Calculated properties

We ran SevenNet-l3i5 (machine-learned potential) on the Co-Ni-Au-Sn compound CoNiAu<sub>2</sub>Sn<sub>4</sub> in C2/m (-3% biaxial strain in the (001) plane) and found that its volume is 19.8 Å³ per atom.

We ran r2SCAN meta-GGA on the Ag-Co-Al compound AgCoAl in R3m and found that its magnetic moment is 0.46 μB per atom.